{"formula": "Y₃CBi", "sg": "#221", "xc": "r2SCAN", "enthalpy of formation [eV atom⁻¹]": -0.68}
{"formula": "Cu₂CdSiTe₂S₂", "sg": "#5", "xc": "r2SCAN", "enthalpy of formation [eV atom⁻¹]": -0.40}
{"formula": "MgCN2", "sg": "R-3m", "xc": "r2SCAN", "enthalpy of formation [eV atom⁻¹]": -0.75, "experimental value": "formation enthalpy -61 kcal/mol (298 K)"}
{"formula": "Rb₃TaO₄", "sg": "#62", "xc": "HSE06", "enthalpy of formation [eV atom⁻¹]": -2.25}